Calculated properties

GGA-PBEsol gives trigonal Ga1 In2 Sb3 [#156] (remark: without LO-TO splitting) a highest zone-center phonon frequency of 207 cm-1.

PET-OMat-S (machine-learned potential) predicts that orthorhombic Cr2 Si6 W1 [#21] (remark: without LO-TO splitting) has a highest zone-center phonon frequency of 461 cm-1.

MACE-MPA-0 (machine-learned potential) gives tetragonal Cr1 N2 Ti1 [#123] (remark: without LO-TO splitting) a highest zone-center phonon frequency of 415 cm-1.

PET-OMat-S (machine-learned potential) predicts that orthorhombic Ag1 Al1 Co4 Ti2 [#65] (remark: without LO-TO splitting) has a highest zone-center phonon frequency of 347 cm-1.

PET-OMAD-S (machine-learned potential) gives trigonal Ga1 Mo1 Si1 [#153] (remark: without LO-TO splitting) a highest zone-center phonon frequency of 348 cm-1.

GGA-PBE gives Ti2SiGe [C2/m] (remark: without LO-TO splitting) a highest zone-center phonon frequency of 348 cm-1.

MACE-MPA-0 (machine-learned potential) predicts that orthorhombic Co3 Pd1 [#47] (remark: without LO-TO splitting) has a highest zone-center phonon frequency of 218 cm-1.

GGA-PBEsol gives orthorhombic ordered Ga0.8Al0.2Sb [#44] (remark: without LO-TO splitting) a highest zone-center phonon frequency of 315 cm-1.